First-principles data

| crystal | space group | case | method | remark | result |
|---|---|---|---|---|---|
| diamond cubic Si | Fd-3m | interstitial Re, in its lowest form at each charge | HSE06 hybrid DFT | - | one third of the trace of the isotropic elastic dipole tensor, Tr(P)/3, in the -1 charge state with the Fermi energy at the valence-band edge (positive if the defect expands the lattice) -1.1 eV |
| 3C-CSi | F-43m | Be_{Si} center, in its lowest form at each charge | DD-r²SCAN | not checked against measurements | one third of the trace of the isotropic elastic dipole tensor, Tr(P)/3, in the -2 charge state with the Fermi energy at the valence-band edge (positive if the defect expands the lattice) -0.2 eV |
| rock-salt TaC | Fm-3m | N on C's site | RPBE | not checked against measurements | diagonal component of the isotropic elastic dipole tensor, P_11 = P_22 = P_33 (positive for lattice expansion) -0.7 eV |
| Rh | Fm-3m | vanadium (V, which isn't a vacancy) on Rh's site | RPBE | the same calculation in PBEsol missed its lab check | diagonal component of the isotropic elastic dipole tensor, P_11 = P_22 = P_33 (positive for lattice expansion) -1.5 eV |